{"compound": "otherwise clean Ge(001)-2×1", "system": "reaction CH2* → CH* + H* (decomposition of an adsorbed fragment; the group's H moves to a surface Ge atom that is two bonds from its site) bridging the two atoms of one dimer (Ge and Ge), 2.56 nm² cell", "method": "RPBE//r²SCAN+rVV10", "remark": "not checked against measurements; the initial surface has a lower form; the surface rearranged as it relaxed", "reaction energy (to the product, at the best site found) [eV]": 0.78}
{"compound": "amorphous In-Ga-Zn oxide (In:Ga:Zn = 1:4:1)", "system": "O atom (bonded to 1 In and 3 Ga; to 1 In and 2 Ga without the defect; 2.90 Å from the defect) at an O vacancy holding one H (charge -1; as H on metal; the missing O was bonded to 2 Ga; nearest metals Ga at 1.9 Å, Ga at 2.3 Å, Zn at 2.6 Å, Ga at 2.9 Å and Zn at 3.0 Å)", "method": "r²SCAN", "remark": "such values missed their lab check; a learned potential made the glass; metals trap two of the electrons, and in HSE06 such forms are almost never as stable as charge +1", "quadrupole coupling C_Q of ¹⁷O [MHz]": -2.25, "field-gradient asymmetry η": 0.72}
{"compound": "the reaction Al(CH3)2* + ZrBr4* → Al(CH3)2Br* + ZrBr3* on Al-terminated D023-ZrAl3(110)", "method": "harmonic transition-state theory on r²SCAN+rVV10//rev-vdW-DF2", "remark": "the same calculation in rev-vdW-DF2 missed its lab check on barriers", "log10 of the forward rate constant in s⁻¹ (200 °C, per site at unit coverages)": 4.9, "log10 of the forward rate constant in s⁻¹ (300 °C, per site at unit coverages)": 6.2, "log10 of the forward rate constant in s⁻¹ (400 °C, per site at unit coverages)": 7.1, "log10 of the backward rate constant in s⁻¹ (300 °C, per site at unit coverages)": 9.6}
{"compound": "amorphous In-Zn-O with In:Zn = 5:1", "system": "In atom (bonded to 5 O; 3.78 Å from the defect) at an O vacancy holding one H (charge +1; as H on metal; the missing O was bonded to 4 In; nearest metals In at 2.0 Å, In at 2.4 Å, In at 2.5 Å, In at 2.7 Å and Zn at 3.1 Å)", "method": "HSE06 on r²SCAN geometries", "remark": "such values missed their lab check, which had only other elements; a learned potential made the glass", "quadrupole coupling C_Q of ¹¹⁵In [MHz]": -127}